First-principles data

Compound	Symmetry	System	Functional	Remark	Result
amorphous InGaZnO_x (In/Ga/Zn molar ratio 1/1/2)	-	O atom (neighbours Zn at 1.98 Å (which has 4 O), Zn at 2.00 Å (4 O), In at 2.15 Å (5 O), In at 2.25 Å (6 O); 2.56 Å from the defect) at an O vacancy (charge 0; the missing O was bonded to 1 In and 2 Zn; nearest metals Zn at 1.6 Å, Zn at 1.6 Å, In at 2.1 Å, Zn at 2.8 Å and In at 3.0 Å)	r2SCAN with a full core hole	such values missed their lab check; a learned potential made the glass	O K-edge absorption onset shift relative to the same atom without the defect -0.63 eV; O K-edge XAS centroid shift vs. the same atom in the defect-free structure -0.20 eV
zinc blende GaP	-	S-on-P substitution adjacent to a Ga vacancy (S_{P}–V_{Ga}), charge 0, spin 1, about C3v symmetry, nucleus: P with 4 Ga at 2.36 to 2.37 Å, 3.91 Å from the atom with the most spin, mean of 3 alike	HSE	the isotropic part lacks core polarization	A_iso(³¹P) 10.4 MHz; ³¹P anisotropic hyperfine coupling constant b (A∥ = a + 2b) 6.21 MHz
added tungsten atom in amorphous SiOₓ at x = 1.5	-	charge state +3, E_F at midgap, averaged over the lowest-energy site of each cell	r2SCAN+rVV10 on r2SCAN geometries	not checked against measurements; the glass is a bond-switching model; the glass settled further in some cells; charge or spin leaves the guest in some cells	solution energy referenced to bulk W 9.62 eV; E_sol (ref. free W atom) 1.27 eV
baddeleyite-type HfO2	-	La-on-Hf substitution adjacent to a W-on-Hf substitution (La_{Hf}–W_{Hf}), charge 0, spin 1/2, about C1 symmetry, nucleus: Hf with 7 O at 2.04 to 2.22 Å, 3.38 Å from the atom with the most spin	r2SCAN on HSE06 geometries	-	spin density integrated over the atom's Voronoi cell 0.008 electrons
an N vacancy near the interface of pseudomorphic Al0.25Ga0.75N on GaN(0001)	-	4.2 Å into the GaN from interface 1, the Ga face, (0001), of GaN against Al0.25Ga0.75N, total charge +1, reaction: the N vacancy + H2 → 2 H on its cations	r2SCAN + transition-state theory with a kT/h prefactor	one path at one site in one model; not checked against measurements	log10 of the backward rate constant in s⁻¹, including ZPE correction, at 125 °C -11.0; log10 of the backward rate constant in s⁻¹, including ZPE correction, at 400 °C -1.0
the second transition state in the aqueous cleavage of the Si-Ge bond of SiH2(OH)-GeH3 (a cluster model of SiGe) by HF with H3O⁺	-	3 further explicit waters, etchant at 1 mol/L, its parts already together, associative path; at this point: Si-Ge breaks and 2 H transfers	B3LYP-D4/C-PCM	-	d(Si–Ge) for the bond to the leaving group 3.151 Å; imag. freq. (abs. value) 56 cm^-1
CH3CH(CH3)OH adsorbed on Ru(0001) with a precoverage of 2.9 PF3 nm⁻²	-	cell cross-section 1.02 nm^2	rev-vdW-DF2	this method missed its lab check on clean surfaces	surface binding energy of the adsorbate, E_b (negative if bound) -1.09 eV; adsorption energy relative to that on the clean surface (positive = destabilized) -0.18 eV
MoSi2	I4/mmm	F migration by the interstitial mechanism, in the fastest direction, within the (001) plane	r2SCAN+rVV10 + harmonic transition-state theory on rescaled r2SCAN geometries and vibrations	not checked against measurements; most of the impurity would be trapped at vacancies, so a measured diffusivity would be lower	log10 of the diffusion coefficient in m²/s at 100 °C -13.5; log10 of the diffusion coefficient in m²/s at 400 °C -10.4; log10 of the diffusion coefficient in m²/s at 800 °C -9.0; Arrhenius activation energy E_a of diffusion at 400 °C 0.52 eV; log10 of the diffusion pre-exponential factor D_0 (m²/s) at 400 °C -6.5
the reaction CoH* → Co* + H* on Co/Si-terminated CoSi2(110)	-	-	rev-vdW-DF2	this method missed its lab check	E_a from the adsorbed reactant 0.30 eV
indium aluminum arsenide In3AlAs4	P-43m, no. 215	Ag-on-In substitution (Ag_{In}), atomically ordered alloy	r2SCAN+rVV10 with HSE06 band edges	a charge may not be stable	E_ZPL (hole capture, initial charge -2) 0.84 eV; relaxation energy for hole capture in charge state -2 0.09 eV; luminescence band width at room temperature for capture of a hole by the defect with charge -2 0.16 eV
amorphous Al2O3 on an amorphous In3GaZn2O8 substrate	-	O vacancy with added N (charge +4; spin moment 1 μB; 6.9 Å into the amorphous In3GaZn2O8 from the interface; nearest its centre are N at 0.0 Å, O at 1.3 Å and O at 1.4 Å) in a stack	PBEsol on HSE06 geometries	atoms' shifts narrowly missed their lab check; one small model of the interface; includes a wider rearrangement of the stack; an unsure alignment; atoms move off their sites	defect-induced initial-state ΔE_B(In 3d) for one atom at a distance of 3.1 Å from the defect center 1.03 eV; defect-induced O 1s XPS binding energy shift in the initial-state approximation for the one atom of the lower-valued of 2 types located 3.1 Å from the center of the defect 0.63 eV; change in O 1s binding energy on introducing the defect (initial-state model, single atom, higher in value of 2 kinds of site 3.1 Å from the defect centre) 0.73 eV; defect-induced initial-state ΔE_B(O 1s) for one atom at a distance of 3.3 Å from the defect center 0.56 eV; defect-induced initial-state ΔE_B(Zn 2p) for one atom at a distance of 3.3 Å from the defect center 0.85 eV; defect-induced initial-state ΔE_B(O 1s) for one atom at a distance of 3.4 Å from the defect center 0.43 eV
hexagonal GaN	-	Al-on-Ga substitution adjacent to a Ca-on-Ga substitution (Al_{Ga}–Ca_{Ga}), charge +1, spin 1, about C1 symmetry, nucleus: N with 3 Ga at 1.96 to 1.98 Å and 1 Ca at 2.26 Å, 3.84 Å from the atom with the most spin	PBEsol on HSE06 geometries	-	¹⁴N isotropic hyperfine coupling constant 5.55 MHz; ¹⁴N dipolar HFCC A_dip (A∥ = A_iso + 2A_dip) 8.48 MHz; C_Q(¹⁴N) 0.42 MHz; spin density integrated over the atom's Voronoi cell 0.373 electrons
short-circuited TiN(111)/Hf0.5Zr0.5O2(001)/TiN(111) capacitor with a polar Pca2_1 film and Ti-terminated electrodes	-	8 cation planes thick, ordered alloy, rock-salt TiN strained to fit the film, abrupt single-domain model, polarization counted from cubic fluorite, with W in place of all the outermost cations and 1 O added for each outermost cation at its top interface, polarized away from the top interface	spin-polarized r2SCAN+rVV10 on geometries relaxed without spin	the same calculation in HSE06 missed its lab check; the film became distorted at an interface	electron injection barrier at the electrode from which the polarization points away 2.24 eV; n-type Schottky barrier with polarisation pointing towards the interface 0.35 eV; hole SBH at the interface on the tail side of the polarization vector 2.35 eV; p-type Schottky barrier with polarisation pointing towards the interface 4.24 eV
a-Ga-Zn-O (cation ratio Ga:Zn = 1:1)	-	O atom (of a hydroxyl; neighbours Ga at 1.93 Å (which has 5 O), Zn at 2.04 Å (5 O); H at 0.984 Å; 0.98 Å from the defect) at interstitial H (charge -1; as a hydroxyl; nearest metals Zn at 2.6 Å, Ga at 2.6 Å, Zn at 2.7 Å, Zn at 2.8 Å and Ga at 2.9 Å)	r²SCAN	not checked against measurements; a learned potential made the glass; metals trap two of the electrons; without the cell's charged background, about 0.2 eV higher per unit of positive charge; with the core hole its sign may differ	initial-state chemical shift of the O 1s binding energy from its mean in the defect-free film -0.35 eV; ΔE_B(O 1s, initial state) with respect to the same site in the defect-free cell -0.63 eV
a-Ga-Zn-O (cation ratio Ga:Zn = 1:5)	-	Zn atom (bonded to 3 O; 3.92 Å from the defect) at an O vacancy (charge 0; the missing O was bonded to 1 Ga and 3 Zn; nearest metals Zn at 1.6 Å, Ga at 1.6 Å, Zn at 2.4 Å, Zn at 2.4 Å and Ga at 3.2 Å)	HSE06 on r2SCAN geometries	such values missed their lab check; a learned potential made the glass	⁶⁷Zn quadrupole coupling C_Q (eQV_zz/h) 58.4 MHz
zinc blende ZnS	F-43m, no. 216	Al_{i} diffusion, path: the lowest for long-range travel, charge +1	r²SCAN	not checked against measurements	activation energy for migration 0.95 eV
the reaction CF* → C* + F* on Pt(111)	-	-	harmonic transition-state theory on optB88-vdW//rev-vdW-DF2	the same calculation in rev-vdW-DF2 missed its lab check on barriers	log10 k_f(200 °C) in s⁻¹ -5.8; log10 k_f(300 °C) in s⁻¹ -2.4; log10 k_f(400 °C) in s⁻¹ -0.1; log10(k_rev/s⁻¹) at 300 °C, per site at unit coverages 6.5
polar o-HfO2 with 6.25% of the cations replaced by Sr and 3.12% of the O sites left vacant as compensation	-	(111) thin film, in-plane biaxial strain 0%, one Hf30Sr2O62 quasirandom supercell, homogeneous ferroelectric switching with the path passing through the tetragonal polymorph	GGA-PBEsol	not checked against measurements; the tetragonal structure is distorted	barrier height for polarization switching 67.3 meV per formula unit; total energy change on polarization reversal with the dopant configuration frozen 64.3 meV per formula unit; ferroelectric polarization P_s along c, half of the total reversal 2P_s 42.2 μC/cm2
OH/H-terminated Ge(100)-(2×1) (one of each per dimer, all OH on the same side of the dimer row)	-	surface O atom (bonded to Ge, and to Ga of the adsorbate; level with the adsorbate-free surface's top heavy atom) beside the adsorbed product of the step O-H* + GaMe3 → O-GaMe2* + CH4, 0.78 nm⁻² coverage	PBEsol ΔSCF on r2SCAN+rVV10 geometries	its lab check passed, but had no case like this; the product may have lower forms	O 1s binding energy (referenced to the vacuum level of the adsorbate-free surface, calibrated to one measured line) 534.37 eV
Sb at the bcc Mo Σ5 (310)[001] symmetric tilt GB	-	1 solute atom per 0.78 nm²	RPBE	only its sign in r2SCAN was checked against measurements	Rice-Wang change in work of separation per solute atom, solute at its most stable site on either fracture surface (negative if embrittling) -2.46 eV
rock salt MgO	-	Pt-on-Mg substitution (Pt_{Mg}), charge -1, spin 1/2, about D4h symmetry, nucleus: Mg with 6 O at 1.89 to 2.14 Å, 4.34 Å from the atom with the most spin, mean of 2 alike	HSE	the isotropic part lacks core polarization	²⁵Mg isotropic hyperfine coupling constant 1.04 MHz; b(²⁵Mg) = (A∥ − a)/2 0.01 MHz
β-Si3N4(0001) with 6.0 NH2 and 6.0 NH per nm²	-	band of the symmetric C-H stretch of CH3 bonded to C (2 modes per cell) at the reacting site before the step N-Hf(NH2)(NEtMe)2* + NH3 → N-Hf(NH2)2(NEtMe)* + HNEtMe (earlier: Hf(NEtMe)4 binds at N-H and loses NEtMe as HNEtMe, then NH3 replaces the grafted group's NEtMe with NH2, releasing HNEtMe), 1.5 nm² cell	GGA-PBEsol	-	mean bond distance of the stretching bonds 1.104 Å
Ga2O3 in the amorphous phase	-	Ga atom (bonded to 5 O; to 6 O without the defect; 2.27 Å from the defect) at interstitial H (charge -1; as a hydroxyl; nearest metals Ga at 2.3 Å, Ga at 2.3 Å, Ga at 2.4 Å, Ga at 2.5 Å and Ga at 2.9 Å)	HSE06 on r2SCAN geometries	such values missed their lab check; a learned potential made the glass; metals trap two of the electrons; includes a lasting rearrangement of the glass	⁷¹Ga NMR quadrupolar coupling parameter C_Q 18.9 MHz
SiH2Cl2 on N(CH3)2-covered, Si-terminated NbSi2(10-12) (N(CH3)2 coverage 3.9 nm⁻²)	-	cell cross-section 1.53 nm^2	RPBE//rev-vdW-DF2	a rough estimate, and no saddle; the path's top lies elsewhere	penetration barrier through the adlayer, relative to the gas-phase molecule 1.70 eV